crystal  functional  remark  rate constant k_hop(25 °C) per path, easiest direction [s⁻¹]  rate constant k_hop(100 °C) per path, easiest direction [s⁻¹]  rate constant k_hop(250 °C) per path, easiest direction [s⁻¹]
isolated Co_ad on Rh(111) (biaxial tension, ε = 1.5%)  transition-state theory on r2SCAN+rVV10 with PBEsol's prefactor  not checked against measurements; the slab's magnetism may be an artefact  1.3e+10  3.9e+10  1.4e+11